{"formula": "rhombohedral PdNi3Li2Ge2", "sg": "R3m", "xc": "DFT (r2SCAN)", "mean atomic volume [Å^3/atom]": 12}
{"formula": "Cs2KOsO6", "sg": "Fmm2", "xc": "hybrid DFT (HSE06)", "E_form [eV atom⁻¹]": -1.2}
{"formula": "Nd3Mg", "sg": "Fm-3m", "xc": "DFT-PBE", "remark": "4f levels left out", "calculated band gap [eV]": 0.0}
{"formula": "tetragonal rubidium lithium molybdate (RbLiMoO4)", "sg": "I-4", "xc": "DFT (r2SCAN)", "calculated Eg^dir [eV]": 5.10}
{"formula": "tetragonal copper(II) chromate (CuCrO4)", "sg": "I-4", "case": "element: Li", "xc": "the filling of voids (a learned potential's choice of filling)", "incorporated Li content x (atoms/f.u.)": 1}
{"formula": "tetragonal Ga2ZnAu4Ti", "sg": "P4/mmm", "xc": "DFT (r2SCAN)", "bulk modulus K [GPa]": 134}
{"formula": "CaBe2N2", "sg": "I4/mcm", "xc": "derived from r2SCAN and from AFQMC on cohesion (with the RPA's size correction)", "cohesive energy per unit volume (AFQMC) [eV/Å³]": 0.474}
{"formula": "NaFe2F6", "sg": "P312", "case": "face: (0 0 1)", "xc": "r2SCAN+U, with faces that a learned potential relaxed and DFT didn't", "E_form of a 5 nm particle from MLFF-relaxed slabs not re-relaxed in DFT [eV atom⁻¹]": -2.629}